film of cubic ThTe (100) on orthorhombic WP$_{2}$ (111) by r²SCAN+rVV10 → work of separation 3.68 J m-2, d$_{min}$ (film–substrate) 2.65 Å, work function of ThTe minus that of WP$_{2}$ -0.66 eV
film of monoclinic LuNbO$_{4}$ (110) on orthorhombic BiTaO$_{4}$ (100) by r²SCAN+rVV10 → work of separation 1.42 J m-2, d$_{min}$ (film–substrate) 2.22 Å, dipole potential step across the interface -0.66 eV